rev-vdW-DF2 run on iron bromide (FeBr2), 2D slab, two layers, parallel, Br over Br finished: work function = 5.41 eV
DFT (LDA) run on GeSc2Se2Te2, 2D slab, two layers, parallel, Se over Ge (remark: doubtful) finished: work function = 5.25 eV
PBE+D3(BJ) run on tantalum sulfide (TaS2), 2D slab, two layers, parallel, S over S finished: work function = 5.95 eV
DFT (LDA) run on C, 2D slab, two layers, parallel, C over C (remark: doubtful) finished: work function = 4.49 eV
PBE+D3(BJ) run on Cr2S2Se, sheet (remark: doubtful: the cells may be in different spin or electronic states, so their differences needn't come from the stated change) finished: work function = 5.07 eV
DFT-PBE run on HfSTe, 2D slab, two layers, turned 180°, Te over Te (remark: doubtful) finished: work function = 4.78 eV
rev-vdW-DF2 run on SnSTe, sheet, two layers, parallel, Te over Sn (remark: doubtful) finished: work function = 5.79 eV
DFT (LDA) run on cobalt oxide (CoO2), 2D slab finished: work function = 7.93 eV
DFT (LDA) run on titanium selenide (TiSe2), 2D slab, two layers, turned 180°, Se over Ti finished: work function = 5.59 eV
rev-vdW-DF2 run on indium gallium selenide (In2GaSe4), 2D slab, two layers, parallel, Se over Se (remark: doubtful) finished: work function = 4.37 eV
DFT (LDA) run on cobalt iodide (CoI2), 2D slab finished: work function = 4.76 eV
PBE+D3(BJ) run on yttrium indium chloride (YInCl2), 2D slab, two layers, parallel, Cl over Cl (remark: doubtful) finished: work function = 4.59 eV
PBE+D3(BJ) run on Pt3Se4Te2, 2D slab, two layers, parallel, Se over Se (remark: doubtful) finished: work function = 5.12 eV
DFT (LDA) run on PtSeTe, 2D slab, two layers, turned 180°, Te over Te (remark: doubtful) finished: work function = 5.16 eV
optB88-vdW run on MoSTe, 2D slab, two layers, turned 180°, S over Te (remark: doubtful) finished: work function = 3.64 eV
optB88-vdW run on zirconium telluride (ZrTe2), 2D slab, two layers, parallel, Te over Zr finished: work function = 5.01 eV
DFT (r2SCAN) run on ZrSeTe, 2D slab (remark: doubtful) finished: work function = 4.91 eV
DFT (LDA) run on NbS2, sheet, two layers, turned 180°, S over S finished: work function = 6.21 eV
DFT (r2SCAN) run on TaSSe, 2D slab, two layers, parallel, Se over Ta (remark: doubtful) finished: work function = 5.87 eV
PBE+D3(BJ) run on manganese sulfide (MnS2), 2D slab, two layers, parallel, S over Mn finished: work function = 5.70 eV
rVV10 run on GeGaSbTe4, sheet, two layers, parallel, Te over Sb (remark: doubtful) finished: work function = 5.04 eV
RPBE+D3 run on SnTe2, sheet finished: work function = 5.05 eV
DFT (LDA) run on vanadium sulfide (VS2), 2D slab, two layers, parallel, S over V finished: work function = 5.75 eV
DFT (LDA) run on vanadium telluride (VTe2), 2D slab finished: work function = 5.27 eV
SCAN run on NbSeTe, 2D slab, two layers, turned 180°, Se over Te (remark: doubtful) finished: work function = 5.05 eV
DFT (r2SCAN) run on NbSSe, sheet, two layers, turned 180°, Se over S (remark: doubtful) finished: work function = 5.99 eV
DFT-PBEsol run on iridium oxide (IrO2), 2D slab, two layers, parallel, O over a deeper O finished: work function = 6.39 eV
rSCAN run on CrPI, 2D slab (remark: doubtful) finished: work function = 4.71 eV
DFT (LDA) run on SbGaSe2Te, 2D slab, two layers, turned 180°, Se over Se (remark: doubtful) finished: work function = 4.51 eV
PBE+D3(BJ) run on HfSeTe, 2D slab, two layers, parallel, Te over Hf (remark: doubtful) finished: work function = 4.85 eV
DFT (LDA) run on CdSiSeTe2, 2D slab, two layers, parallel, Te over Si (remark: doubtful) finished: work function = 4.86 eV
PBE+D3(BJ) run on indium telluride (In2Te3), 2D slab, two layers, parallel, Te over Te finished: work function = 5.31 eV